At the HSE level, gallium(II) iodide (100) (space group C2, no. 5) (8.2 Å film) shows a mean distance to the nearest neighbour of 2.634 Å, a distance between the film's outermost nuclei of 7.747 Å and a shortest distance between two atoms of 2.507 Å.
According to r²SCAN, the (001) surface of Ni8Sn2Sb (space group Immm) (5.5 Å film) has a mean distance to the nearest neighbour of 2.500 Å, a distance between the film's outermost nuclei of 3.704 Å and a shortest distance between two atoms of 2.474 Å.
According to GGA-PBEsol, TiTa2Te4 (110) (space group C2/m, no. 12) (6.9 Å film) has a mean distance to the nearest neighbour of 2.682 Å, a distance between the film's outermost nuclei of 6.155 Å and a shortest distance between two atoms of 2.627 Å.
According to r²SCAN, La2Ir (10-10) (space group P-3m1, no. 164) (7.3 Å film) has a mean distance to the nearest neighbour of 2.753 Å, a distance between the film's outermost nuclei of 5.402 Å and a shortest distance between two atoms of 2.708 Å.
According to r²SCAN, ScZr2P (010) (space group Cmcm, no. 63) (10.4 Å film) has a mean distance to the nearest neighbour of 2.702 Å, a distance between the film's outermost nuclei of 9.170 Å and a shortest distance between two atoms of 2.679 Å.
According to r²SCAN, Ta4Ru (100) (space group I4/m, no. 87) (10.8 Å film) has a mean distance to the nearest neighbour of 2.700 Å, a distance between the film's outermost nuclei of 9.942 Å and a shortest distance between two atoms of 2.638 Å.
According to HSE, Ba2ZnNAs (010) (space group P2_1/m, no. 11) (4.1 Å film) has a mean distance to the nearest neighbour of 2.182 Å, a distance between the film's outermost nuclei of 3.144 Å and a shortest distance between two atoms of 1.831 Å.
According to r²SCAN, Cu3Sn (100) (space group I4/mmm, no. 139) (7.7 Å film) has a mean distance to the nearest neighbour of 2.590 Å, a distance between the film's outermost nuclei of 6.341 Å and a shortest distance between two atoms of 2.551 Å.
According to r²SCAN, the (110) surface of Ta5Mo3 (space group P4/mmm) (4.5 Å film) has a mean distance to the nearest neighbour of 2.599 Å, a distance between the film's outermost nuclei of 2.169 Å and a shortest distance between two atoms of 2.589 Å.
At the GGA-PBEsol level, KRuPb2O6 (010) (space group P2_1/c, no. 14) (12.5 Å film) shows a mean distance to the nearest neighbour of 2.040 Å, a distance between the film's outermost nuclei of 11.11 Å and a shortest distance between two atoms of 1.776 Å.
According to HSE, Ag2SiS3 (100) (space group Cmc2_1, no. 36) (5.7 Å film) has a mean distance to the nearest neighbour of 2.234 Å, a distance between the film's outermost nuclei of 3.682 Å and a shortest distance between two atoms of 2.091 Å.
According to r²SCAN, LaRhPF (100) (space group P4/nmm, no. 129) (7.8 Å film) has a mean distance to the nearest neighbour of 2.373 Å, a distance between the film's outermost nuclei of 6.569 Å and a shortest distance between two atoms of 2.216 Å.
According to r²SCAN, GaAl2P2Sb (100) (space group I-4m2, no. 119) (6.0 Å film) has a mean distance to the nearest neighbour of 2.406 Å, a distance between the film's outermost nuclei of 4.886 Å and a shortest distance between two atoms of 2.348 Å.
According to r²SCAN, CuP4 (010) (space group P2_1/c, no. 14) (4.8 Å film) has a mean distance to the nearest neighbour of 2.241 Å, a distance between the film's outermost nuclei of 3.985 Å and a shortest distance between two atoms of 2.217 Å.
According to r²SCAN, Zr2TiSi2 (100) (space group P4/mbm, no. 127) (3.4 Å film) has a mean distance to the nearest neighbour of 2.620 Å, a distance between the film's outermost nuclei of 1.999 Å and a shortest distance between two atoms of 2.423 Å.
According to r²SCAN, the (010) surface of Ag5Cu4 (space group Fmmm) (6.1 Å film) has a mean distance to the nearest neighbour of 2.611 Å, a distance between the film's outermost nuclei of 4.110 Å and a shortest distance between two atoms of 2.374 Å.
According to r²SCAN, the (100) surface of PtNi2 (space group C2/m) (15.4 Å film) has a mean distance to the nearest neighbour of 2.520 Å, a distance between the film's outermost nuclei of 14.08 Å and a shortest distance between two atoms of 2.455 Å.
At the r²SCAN level, the (100) surface of CaLa2Pd (space group Pnma) (11.1 Å film) shows a mean distance to the nearest neighbour of 2.948 Å, a distance between the film's outermost nuclei of 10.81 Å and a shortest distance between two atoms of 2.866 Å.
According to r²SCAN, RuCo2Ag (11-20) (space group P3m1, no. 156) (3.9 Å film) has a mean distance to the nearest neighbour of 2.425 Å, a distance between the film's outermost nuclei of 2.977 Å and a shortest distance between two atoms of 2.256 Å.
According to r²SCAN, Hf2ZrNbN4 (11-20) (space group P-6m2, no. 187) (6.2 Å film) has a mean distance to the nearest neighbour of 2.109 Å, a distance between the film's outermost nuclei of 4.712 Å and a shortest distance between two atoms of 1.983 Å.
At the r²SCAN level, Ag2CuAl (110) (space group P4mm, no. 99) (8.5 Å film) shows a mean distance to the nearest neighbour of 2.574 Å, a distance between the film's outermost nuclei of 6.440 Å and a shortest distance between two atoms of 2.444 Å.
According to r²SCAN, full-Heusler TiCo2Si (110) (8.0 Å film) has a mean distance to the nearest neighbour of 2.408 Å, a distance between the film's outermost nuclei of 6.232 Å and a shortest distance between two atoms of 2.348 Å.
According to HSE, InAl3P2As2 (11-20) (space group R3m, no. 160) (6.0 Å film) has a mean distance to the nearest neighbour of 2.387 Å, a distance between the film's outermost nuclei of 4.634 Å and a shortest distance between two atoms of 2.315 Å.
According to r²SCAN, the (101) surface of MgHf2Ir3 (space group P4/mmm) (15.0 Å film) has a mean distance to the nearest neighbour of 2.685 Å, a distance between the film's outermost nuclei of 13.91 Å and a shortest distance between two atoms of 2.539 Å.
At the r²SCAN level, Fe5Rh (100) (space group C2/m, no. 12) (12.9 Å film) shows a mean distance to the nearest neighbour of 2.478 Å, a distance between the film's outermost nuclei of 11.59 Å and a shortest distance between two atoms of 2.421 Å.
According to GGA-PBEsol, a (110)-cut slab of Ba3Zn2Ge4 (about 8 Å thick (on the ordered crystal's own axes), with Cd for the outermost Zn) has a mean distance to the nearest neighbour of 2.749 Å, a height between the outermost atoms of 6.886 Å and a distance from a replaced site to the nearest atom of the rest of the film of 2.556 Å.
According to r²SCAN, the (001) surface of V5Al2 (space group C2/m) (19.9 Å film) has a mean distance to the nearest neighbour of 2.523 Å, a distance between the film's outermost nuclei of 18.36 Å and a shortest distance between two atoms of 2.390 Å.
At the r²SCAN level, Pd2AuAg2In2 (110) (space group C2/m, no. 12) (11.3 Å film) shows a mean distance to the nearest neighbour of 2.747 Å, a distance between the film's outermost nuclei of 10.37 Å and a shortest distance between two atoms of 2.685 Å.
According to GGA-PBEsol, a (110) film of YAlSi (about 7 Å thick (on the ordered crystal's own axes), with In for the outermost Al) has a mean distance to the nearest neighbour of 2.603 Å, a height between the outermost atoms of 6.322 Å and a distance from a replaced site to the nearest atom of the rest of the film of 2.616 Å.
At the r²SCAN level, the (0001) surface of YbAl2Ge2 (space group P-3m1) (13.5 Å film) shows a mean distance to the nearest neighbour of 2.585 Å and a shortest distance between two atoms of 2.443 Å.
According to GGA-PBEsol, FeCo3 (10-10) (space group P-3m1, no. 164) (10.6 Å film) (remark: doubtful) has a mean distance to the nearest neighbour of 2.396 Å, a distance between the film's outermost nuclei of 9.268 Å and a shortest distance between two atoms of 2.339 Å.
At the GGA-PBEsol level, the (010) surface of Co2Ag3Al3 (space group Cm) (5.7 Å film) shows a mean distance to the nearest neighbour of 2.445 Å, a distance between the film's outermost nuclei of 6.187 Å and a shortest distance between two atoms of 2.264 Å.